{"compound": "IrAl", "space_group": "Pm-3m", "system": "randomly placed interstitial N atoms, 2.8 per 100 lattice sites, begun on the site that a DFT search chose", "method": "DFT-PBEsol", "remark": "the interstitials may not be on their most stable site; many interstitials left their starting site", "density ρ [g/cc]": 13.4, "(V − V_perfect)/V_perfect at equal number of lattice sites (uncertainty ≥ 0.5 pp) [%]": 2.2}
{"compound": "amorphous In-Ga-Zn oxide (In:Ga:Zn = 1:2:1)", "system": "H atom (no metal; nearest O at 2.42 and 2.93 Å; H at 0.748 Å) at an O vacancy holding two H (charge +1; as H2; the missing O was bonded to 1 In, 1 Ga and 1 Zn; nearest metals Ga at 2.0 Å, Zn at 2.0 Å, In at 2.9 Å, Ga at 3.1 Å and Ga at 3.2 Å)", "method": "LAK on r2SCAN geometries", "remark": "not checked against measurements; a learned potential made the glass; this form is never the stable one in HSE06", "¹H isotropic hyperfine parameter a [MHz]": 4.8, "principal value of A(¹H) with the smallest magnitude [MHz]": -1.2, "second-strongest principal hyperfine coupling to the hydrogen-1 nucleus [MHz]": 1.8, "principal ¹H hyperfine coupling constant of greatest magnitude [MHz]": 13.7}